First-principles data

Formula & Symmetry & System & Theory & Remark & Result \\
\hline
fivefold site on the (100) surface of ScF3 & - & ligand transfer F* + AlCl(CH3)2 → CH3* + AlFCl(CH3), which hands CH3 to a top Sc atom (originally bonded to 5 F; already with 1 CH3 in place of as many F), 1.62 nm² cell & rev-vdW-DF2//r2SCAN+rVV10 & not checked against measurements & adsorption energy of the unreacted molecule (negative = exothermic) -1.95 eV \\
Ga2O3 (amorphous) & - & Ga atom (bonded to 5 O; 2.92 Å from the defect) at interstitial H (charge -1; as a hydroxyl; nearest metals Ga at 2.5 Å, Ga at 2.6 Å, Ga at 2.9 Å, Ga at 3.2 Å and Ga at 3.2 Å) & DFT-r2SCAN & not checked against measurements; a learned potential made the glass; it may ionize in a larger cell; metals trap two of the electrons; without the cell's charged background, about 0.2 eV higher per unit of positive charge; with the core hole its sign may differ & Ga 1s binding energy shift in the initial-state approximation, relative to the Ga mean in the pristine film -0.44 eV; ΔE_B(Ga 1s, initial state) with respect to the same site in the defect-free cell -0.29 eV \\
3C-SiC & No. 216 & C_Si–C_Si, 3C polytype, charge +1, spin 1/2, about Cs symmetry, nucleus: C with 1 C at 1.67 Å and 3 Si at 1.92 to 1.93 Å, 2.53 Å from the atom with the most spin & PBEsol on HSE06 geometries & - & ¹³C Fermi contact term a 40.8 MHz; dipolar ¹³C hyperfine coupling constant T (A∥ = a_iso + 2T) 5.75 MHz; integrated spin magnetization in the atom's Voronoi volume 0.055 electrons \\
the gas-phase protolysis Sc(Me-amd)Cp2 + CH3OH → Sc(CH3O)Cp2 + HMe-amd & - & HMe-amd: N,N'-dimethylacetamidine, Me-amd: N,N'-dimethylacetamidinate & PBE0-D3(BJ)//ωB97X-D3(BJ) & the same calculation in ωB97M-V missed its lab check on transition metals' reaction enthalpies & molar reaction enthalpy Δ_rH at T = 298 K 35.2 kJ mol⁻¹ \\